First-principles data

Cu2CdSiS2Se2 (Fmm2)
functional: hybrid DFT (HSE06)
calculated Eg (direct): 1.919 eV
direction-averaged hole mass mh (harmonic mean): 0.505 m_0

BaYPdNiO5 (P4mm)
functional: PBEsol+DMFT
maximum dynamically screened moment of a d shell in the paramagnetic state: 0.921 μB
max. instantaneous d moment: 1.525 μB
ratio of the quasiparticle effective mass to the band mass: 3.322